First-principles data

At the DFT (LDA) level, Se2SiO6 in P2_1/c, #14 shows a hole effective mass (harmonic mean over directions) of 2.708 mₑ.
At the PET-OMAD-S (machine-learned potential) level, Ti3WSi8 (titanium tungsten silicide) in Amm2, #38 shows an E_form of -0.5 eV per atom.
At the EAM (force field) level, Ti2MoCo in P4/mmm shows a C44 of 89.22 GPa, a ν_H of 0.321, a longitudinal sound velocity v_l (polycrystalline) of 5.731 km s⁻¹, a shear sound speed (polycrystalline) of 2.941 km s⁻¹ and a θ_D^el of 392.7 K.
At the DFT-PBE level, ZrVN2 in P-6m2 (at 7.5 GPa) shows a volume of 10 Å^3/atom.
According to DFT-r2SCAN, AlB3N4 in Pmm2 has a calculated minimum direct band gap of 3.419 eV.
At the DFT-r2SCAN level, HfZr in P-6m2 (-4.5% biaxial strain in the (0001) plane) (remark: without LO-TO splitting) shows a highest optical phonon frequency at Γ of 140 cm⁻¹.
According to PW91, AgAlPt3O8 (silver aluminum platinum oxide) in R3m, #160 (remark: doubtful) has a hole effective mass (harmonic mean over directions) of 6.155 mₑ.
At the revPBE level, Ba2TiPbO6 in P4/mmm (at 10 GPa) shows a calculated minimum direct band gap of 0.747 eV.